DFT results

* initially bare Si(100), with buckled dimers (p(2×2)), after adsorbing 10.2 Cl per nm², removal of one surface atom as SiCl3(g), 1.18 nm² cell: rev-vdW-DF2//r²SCAN+rVV10 (remark: not checked against measurements; a rebuilt layer, which a real surface needn't reach; an upper bound) energy required for removal at the least strongly held site found, any ligands being taken from the surface 2.76 eV
* initially clean Cu(110) after adsorption of 5.6 Br atoms per nm², removal of one surface atom as CuBr2(g), 0.72 nm² surface cell: RPBE//r²SCAN+rVV10 (remark: not checked against measurements; an upper bound) energy required for removal at the least strongly held site found, any ligands being taken from the surface 3.03 eV
* 2×1-reconstructed Si0.5Ge0.5(100) surface, one H per dimer atom, after 3.3 H per square nanometre are replaced by Br, removal of one surface atom as SiBr(g), 1.23 nm² surface cell: rev-vdW-DF2//r²SCAN+rVV10 (remark: not checked against measurements; an upper bound; one random arrangement of the alloy) energy required for removal at the least strongly held site found, any ligands being taken from the surface 5.17 eV